TaN in P-62m, Br trapped at a vacancy of Ta, the lowest of the inequivalent Ta sites, Br next to 6 N and 1 Ta by r2SCAN+rVV10 on rescaled r2SCAN geometries (remark: not checked against measurements; the small cell strains the interstitial, raising its energy; includes the vacancy's move to another kind of site) => binding energy of interstitial Br to the vacancy (positive if they attract, without zero-point energy) 5.15 eV, binding energy of interstitial Br to the vacancy (positive if they attract, with zero-point energy from r2SCAN) 5.17 eV
IrAl in Pm-3m, cubic, V_Ir–Br complex, bromine with 8 Al and 5 Ir in its coordination shell by r2SCAN+rVV10 on rescaled r2SCAN geometries (remark: not checked against measurements; the real crystal is probably full of vacancies, unlike this ideal one; the small cell strains the interstitial, raising its energy) => binding energy of interstitial Br to the vacancy (positive if they attract, without zero-point energy) 5.52 eV, binding energy of interstitial Br to the vacancy (positive if they attract, with zero-point energy from r2SCAN) 5.55 eV